Simulation summary

A C atom (bonded to H, 2 C and Mo; C-C 1.40 to 1.42 Å, C-Mo 2.35 Å; one of 6 alike) of intact adsorbed Mo(C6H6)2 on bare Co(0001) (coverage 1.19 per nm²) was studied in PBEsol ΔSCF on r2SCAN+rVV10 geometries (remark: not checked against measurements; partly dissociated, with a bond stretched by over 18%), where its core-level C 1s binding-energy shift (relative to C bonded to H, 2 C and Mo in gaseous Mo(C6H6)2, after adding the adsorbate-free surface's work function) equals -0.25 eV.

A Ga atom (bonded to 4 O; 3.28 Å from the defect) at interstitial H (charge -1; as a hydroxyl; nearest metals Ga at 2.4 Å, Ga at 2.5 Å, Ga at 2.8 Å, In at 2.9 Å and In at 3.2 Å) in a-InGaO (In:Ga = 1:2) was studied in HSE06 on r2SCAN geometries (remark: such values missed their lab check; a learned potential made the glass; metals trap two of the electrons, and in HSE06 such forms are almost never as stable as charge +1; includes a lasting rearrangement of the glass), where its gallium-71 quadrupolar coupling C_Q equals 35.5 MHz.

Within r2SCAN meta-GGA, Cu replacing Al in rhombohedral LaAlO3 (net spin 2 μB at charge 0 and 1 μB at charge -1) (remark: such energies were too low in their lab check) is found to have a vertical transition energy for radiative electron capture, initial charge state 0 of 1.66 eV, a vertical absorption energy for exciting an electron from the defect at charge -1 to the conduction band of 3.54 eV, an E_em^vert (h⁺ capture, initial q = -1) of 0.85 eV and an E_abs for hole photoemission to the valence band from q = 0 (vertical) of 2.73 eV.

Within r2SCAN meta-GGA, H at an interstitial site next to a C monovacancy in 4H-SiC (P6_3mc, no. 186) (on the quasi-cubic site of C, net spin 0 μB at charge +1 and 1 μB at charge 0) (remark: such values missed their lab check) is found to have a Franck–Condon energy E_FC in final charge state +1, from the ground-state geometry of initial charge state 0 of 0.43 eV, a Huang-Rhys parameter for charge state +1, from the relaxed geometry of charge state 0 of 7.9, a ħΩ (charge +1, +1/0 configuration coordinate) of 48 meV, a Franck–Condon energy E_FC in final charge state 0, from the ground-state geometry of initial charge state +1 of 0.41 eV, a Huang-Rhys parameter for charge state 0, from the relaxed geometry of charge state +1 of 7.5 and a ħΩ (charge 0, +1/0 configuration coordinate) of 47 meV.

Ta–O bond cleavage in TaO(OH)2-OTaO(OH)2 (a cluster model of Ta2O5) by H3PO4 in aqueous solution (4 further explicit waters, etchant at 1 mol/L, a path on which the metal first binds the new group) was studied in PBE0-D3(BJ)/SMD//B3LYP-D4 (remark: this method missed its lab check; the change with temperature is unreliable; the metal has fewer neighbors than in many solids, so may react far more easily than its film; the metal may hold too few waters; ωB97M-V's barriers on metals are below measured ones; forms with a further bridge, which can be much lower, were left out), where its lg(k/s⁻¹) per bond from Eyring theory at 80 °C and c(etchant) = 1 mol/L equals 4.4 and its lg(k/s⁻¹) per bond from Eyring theory at 160 °C and c(etchant) = 1 mol/L equals 5.8.

Within RPBE on r2SCAN geometries, Nb replacing Ta in Ta4N5 (I4/m, no. 87) (rich limits set by the pure elements or spontaneous vacancies, ignoring other compounds) (remark: not checked against measurements) is found to have a defect formation energy of dissolved Nb, Ta-rich chemical potentials, bulk Nb reference of -0.01 eV and a defect formation energy of dissolved Nb, N-rich chemical potentials, bulk Nb reference of -1.78 eV.

Within rev-vdW-DF2, the band of the O-H stretch of hydrogen-bonded OH bonded to Si (the lower in wavenumber of 2 such; one mode per cell) at the reacting site after the step O-Ru(C5H5)(CO)2* + H2O → O-Ru(OH)(CO)2* + CpH (earlier: RuCpEt(CO)2 binds at O-H and loses Et as C2H6) on alpha-cristobalite SiO2 (101) surface carrying 4.9 × 10¹⁴ single silanols/cm² (1.6 nm² cell) (remark: not checked against measurements; the product may have lower forms) is found to have an IR intensity per cell with the field normal to the surface of 490 km/mol.

The reaction Si-H* + AlMe3 → Si-Me* + AlHMe2 (ligand's swap with surface hydrogen) on H-saturated Si(100)-2×1 (two H per dimer, one on each Si) (1.18 nm² cell) was studied in HSE06-D3(BJ)//r2SCAN+rVV10 with a ωB97M-V cluster correction (remark: not checked against measurements), where its intrinsic activation energy (adsorbed state to transition state) equals 1.04 eV, its TS energy relative to isolated reactants equals 0.50 eV, its activation barrier for the reverse reaction, starting from the adsorbed products equals 1.11 eV and its overall activation energy (maximum energy increase from any state to any later state, including desorption) equals 1.04 eV.

Within harmonic transition-state theory on RPBE//rev-vdW-DF2, the reaction Ru(C2H5)Cp(CO)2* → RuCp(CO)2* + C2H5* on Ru(10-11) is found to have a lg(k_fwd/s⁻¹) at 200 °C of 6.5 and a lg(k_fwd/s⁻¹) at 300 °C of 7.9.

Within HSE06 on r2SCAN geometries, an In atom (bonded to 5 O; 3.57 Å from the defect) at interstitial H (charge +1; as a hydroxyl; nearest metals Zn at 2.5 Å, In at 2.6 Å, In at 2.7 Å, In at 3.1 Å and Zn at 3.1 Å) in a-InZnO (In:Zn = 2:1) (remark: such values missed their lab check, which had only other elements; a learned potential made the glass; includes a lasting rearrangement of the glass) is found to have a ¹¹⁵In quadrupolar coupling constant C_Q of 294 MHz.

Within RPBE ΔSCF on r2SCAN+rVV10 geometries, a C atom (bonded to 2 H, and to N and Ti of the surface) of intact adsorbed CH2 on bare (100) face of TiN (coverage 0.86 per nm²) (remark: its lab check passed, but had no case like this) is found to have a C 1s core-level binding energy (CLBE, Fermi-level reference, aligned to one measured peak) of 284.74 eV.

Within r2SCAN+rVV10 + harmonic transition-state theory on rescaled rev-vdW-DF2 geometries and vibrations, outward H diffusion at the Mo/Si-terminated (110) facet of tetragonal MoSi2 (1.9 H atoms/nm², from its most stable site 2.15 to 4.3 Å deep to that up to 2.15 Å deep, no tunneling) (remark: not checked against measurements) is found to have a decimal logarithm of the rate constant k in reciprocal seconds at 200 °C of 8.0, a decimal logarithm of the rate constant k in reciprocal seconds at 300 °C of 8.9 and a decimal logarithm of the rate constant k in reciprocal seconds at 400 °C of 9.5.

Within HSE06 hybrid DFT, the H interstitial at SiO2/polar GaN interfaces (1.5 Å into the amorphous SiO2 from interface 1, the Ga face, (0001), of GaN against SiO2, bonded to 1 O at charge +1, bonded to 1 Ga at charge -1, Fermi level at the VBM of GaN, against H2 molecules) (remark: one site in one model; not checked against measurements) is found to have a defect formation energy in charge state +1 of -2.66 eV and a defect formation energy in charge state -1 of 2.43 eV.

Within rev-vdW-DF2, a single V adatom on θ-TaN(0001), with a full layer of NH in the places of the next N (remark: the same calculation in r2SCAN+rVV10 missed its lab check on metal adatoms; an idealized termination) is found to have an adsorption energy relative to the free atom (negative = bound) of -4.461 eV.

Within RPBE//rev-vdW-DF2, TaBr5(ads) on TaSi2(10-12) (Si-term., 6.5 CH3/nm² preadsorbed) (1.53 nm² cell) (remark: a rough estimate, and no saddle; the path's top lies elsewhere) is found to have an E_pen through the adlayer (relative to the gas phase) of 3.41 eV.

a Ga vacancy with added H near the interface of amorphous SiO2 on amorphous InGaZnO4 (model 2) (2.4 Å into the amorphous InGaZnO4 from interface 1) was studied in r2SCAN meta-GGA (remark: one site in one model; the defect moves or rebonds away from this site; includes a wider rearrangement of the stack; the carrier is trapped on other atoms nearby; its depth differs with its charge; not checked against measurements), where its H binding energy at fixed charge state q = -2 (free-atom reference, positive = bound) equals 4.55 eV.

The band of the bend of OH bonded to two Al (the highest in wavenumber of 3 such; one mode per cell) at the reacting site before the step O-H* + SiPh(OMe)3 → O-SiPh(OMe)2* + MeOH on hydroxylated α-Al2O3(0001), with 15.3 bridging OH per nm² (1.4 nm² cell) was studied in DFT (PBEsol) (remark: not checked against measurements), where its IR intensity per cell with the field normal to the surface equals 2.3 km/mol.

An O atom (bonded to 1 In, 1 Ga and 1 Zn; 3.74 Å from the defect) at interstitial H (charge +1; as a hydroxyl; nearest metals Zn at 2.6 Å, In at 2.6 Å, In at 2.7 Å, Zn at 2.9 Å and Ga at 3.2 Å) in amorphous InGaZnO4 generated with a cooling rate of 270 K/ps was studied in r2SCAN meta-GGA (remark: such values missed their lab check; a learned potential made the glass; includes a lasting rearrangement of the glass), where its ¹⁷O NMR quadrupolar coupling parameter C_Q equals 4.61 MHz and its quadrupole asymmetry parameter η equals 0.47.

Within harmonic transition-state theory on RPBE//rev-vdW-DF2, bond scission in SiH3Cl* yielding SiH3* + Cl* on Si-terminated NiSi2(111) after adsorption of an additional 15.6 Si atoms nm⁻² (1.15 nm² cell) (remark: the reactant is unbound in this method, so this means little) is found to have a lg(k_fwd/s⁻¹) at 200 °C of 2.3, a lg(k_fwd/s⁻¹) at 300 °C of 4.0 and a lg(k_fwd/s⁻¹) at 400 °C of 5.2.

A suspended (001)-oriented film, 1.17 nm in thickness, of TaAs (I4_1md, no. 109) (8 atomic layers, unlike faces with the top one Ta-terminated, with 8.4 N atoms/nm² adsorbed in an ordered layer on the top face) was studied in r2SCAN meta-GGA (remark: this method missed its lab check on elements' work functions), where its (Φ_top + Φ_bottom)/2 equals 6.08 eV.

Sn on Hf's site next to W on Hf's site in monoclinic HfO2 (P21/c) (charge +1, spin 1/2, about C1 symmetry, nucleus: Hf with 7 O at 2.04 to 2.29 Å, 3.42 Å from the atom with the most spin) was studied in HSE06 hybrid DFT (remark: hardly checked against measurements for such a metal; the isotropic part lacks core polarization), where its ¹⁷⁷Hf A-tensor eigenvalue of smallest magnitude equals 5.11 MHz, its principal component of A(¹⁷⁷Hf) with the second-largest magnitude equals 5.71 MHz and its ¹⁷⁷Hf principal hyperfine coupling constant (largest in magnitude) equals 7.15 MHz.

Within r2SCAN meta-GGA, F at a vacancy trap on the Ta sublattice of Ta2C (P-3m1, no. 164) (F next to 3 Ta) is found to have a lowest of the three local vibrational mode energies of F (host atoms fixed) of 42 meV, a F LVM energy (middle of 3 modes, fixed host) of 42 meV and a highest of the three localised-mode energies of fluorine (frozen host) of 44 meV.

Within BEEF-vdW on rescaled rev-vdW-DF2 geometries, interstitial B in the subsurface of Si-terminated tetragonal WSi2(112) (1.2 B atoms/nm², most stable site up to 2.15 Å deep) (remark: the same calculation in rev-vdW-DF2 missed its lab check on pure metals) is found to have a ΔE_abs for BH3(g) → B(abs) + 3/2 H2(g) (negative if exothermic) of -0.32 eV.

the gas-phase protolysis MnCp2 + PH3 → Mn(PH2)Cp + CpH was studied in PW6B95-D3(BJ)//ωB97X-D3(BJ) (remark: the same calculation in ωB97M-V missed its lab check on transition metals' reaction enthalpies; a ground state's spin is unsure), where its enthalpy of reaction at 298 K equals 69.9 kJ/mol.

Within B2GP-PLYP-D3(BJ)//ωB97X-D3(BJ), the gas-phase dissociative electron attachment e⁻ + V(SiMe3)Cl3 → VCl3 + SiMe3⁻ (remark: not checked against measurements; spin-contaminated) is found to have a minimum energy thermochemically required for the reaction at 0 K of 0.85 eV.

Within r2SCAN meta-GGA, Ti replacing Mg next to B replacing Mg in MgO (charge +3, Cs symmetry, local vibrational mode: the highest of 4) (remark: its lab check passed, but had no case like this) is found to have a vibrational frequency in the harmonic approximation of 1160 cm^-1 and a harmonic vibrational frequency with the defect's ¹¹B replaced by ¹⁰B of 1202 cm^-1.

Within r2SCAN+rVV10 on r2SCAN geometries, the recoil ejection of N from the surface of pristine Cu(110) after an uptake of 5.6 N atoms nm⁻² (kick along the outward normal to the N atom, which has 4 N-Cu bonds to the surface and is outermost, 0.72 nm² cell at 0 K) (remark: the same calculation in r2SCAN missed its lab check on differences between elements' cohesive energies) is found to have an E_removal (neutral N to infinite separation, unrelaxed) of 5.32 eV.

Within rev-vdW-DF2, an ordered monolayer of the thiol C4H10S (R-SH → RS* + H*, R = butyl, H* on a surface anion) on bare GeO2(110) in the rutile structure (4.2 molecules per nm², 3 per cell) (remark: this kind of calculation missed its lab check; sensitive to the slab's thickness; such tilts were far too large; not every molecule is bonded to the surface; protons moved, so the layer isn't quite the equation's product) is found to have a mean polar angle of the tail axes w.r.t. the surface normal of 36 °.

An O atom (bonded to 2 In and 2 Zn; 2.23 Å from the defect) at an O vacancy (charge +2; the missing O was bonded to 5 Zn; nearest metals Zn at 2.0 Å, Zn at 2.1 Å, Zn at 2.1 Å, Zn at 2.5 Å and Zn at 2.5 Å) in a-InZnO (In:Zn = 1:2) was studied in HSE06 on r2SCAN geometries (remark: such values missed their lab check; a learned potential made the glass; includes a lasting rearrangement of the glass), where its ¹⁷O NMR quadrupolar coupling parameter C_Q equals 2.69 MHz.

Within DFT (PBEsol), the step running along the [011] direction on the (100) facet of Pt (Fm-3m, no. 225) (unreconstructed, one layer high, from the vicinal (11 -1 1) surface with terraces 15.2 Å wide, mean over the Pt atoms with 8 neighbours within 3.32 Å) is found to have an atomic shift from the bulk-truncated position perpendicular to the vicinal plane (positive toward the vacuum) of -0.07 angstrom, a mean bond strain with respect to the bulk crystal of -1.0 % and an occupied d-band center relative to the Fermi level of -2.62 eV.

Within r2SCAN meta-GGA, an O atom (bonded to 3 Ga at 1.85 to 1.87 Å) (the higher in coupling of 2 such) in a-InGaO (In:Ga = 1:5) (defect-free, quenched sample 3) (remark: such values missed their lab check; a learned potential made the glass) is found to have a ¹⁷O NMR quadrupolar coupling parameter C_Q of 7.01 MHz and a quadrupole asymmetry parameter η of 0.18.

The etch step (*N)SiF3 + HF(g) + H2O(g) → *NH + H2O(g) + SiF4(g) (HF breaking the last Si-N back bond, with H2O as the proton's relay; once the site has reacted with 2 HF) on Si3N4 (amorphous, surface F: 4.3 nm⁻², surface NH: 4.3 nm⁻²) (at the Si that starts bonded to F at 1.57, F at 1.57, F at 1.58 and N at 1.68 Å, whose 1.68 Å bond breaks, 1.16 nm² cell) was studied in HSE06-D3(BJ)//r2SCAN+rVV10 (remark: not checked against measurements; its edge-sharing tetrahedra may be unusually reactive; one patch of a glass that a learned potential made; one site of one small amorphous model; the reference surface relaxed to a lower form; the surface is metastable, as it has a lower form), where its ΔE_rxn with reactants and products at infinite separation equals -0.26 eV, its ΔE_rxn from isolated reactants to adsorbed products (before desorption) equals -1.50 eV and its ΔE_des for removal of both gas-phase products equals 1.24 eV.